compound & space group & theory & result \\
\hline
spinel Ti$_2$LiO$_4$ & - & PBEsol & spin magnetic moment μ$_S$ on the titanium atom 0.00 μ_B \\
half-Heusler TiCoSb & F-43m & LAK & spin magnetic moment μ$_S$ on the titanium atom 0.00 μ_B; spin magnetic moment μ$_S$ on the cobalt atom 0.00 μ_B \\
Na2Ti2Sb2O & I4/mmm & r2SCAN+D4 & spin magnetic moment μ$_S$ on the titanium atom 0.52 μ_B \\
C14 TiCr2 & P63/mmc & r2SCAN & spin magnetic moment μ$_S$ on the titanium atom 0.00 μ_B; spin magnetic moment μ$_S$ on the chromium atom 0.00 μ_B \\
TiMn2 & P63/mmc & r2SCAN+D3 & spin magnetic moment μ$_S$ on the titanium atom 0.45 μ_B; spin magnetic moment μ$_S$ on the manganese atom 2.72 μ_B \\
B2 TiNi & Pm-3m & revTPSS & spin magnetic moment μ$_S$ on the titanium atom 0.00 μ_B; spin magnetic moment μ$_S$ on the nickel atom 0.00 μ_B \\
half-Heusler NiTiSb & - & vdW-DF3-opt2 & spin magnetic moment μ$_S$ on the titanium atom 0.00 μ_B \\
rhombohedral TiF$_3$ & - & rVV10 & spin magnetic moment μ$_S$ on the titanium atom 0.72 μ_B \\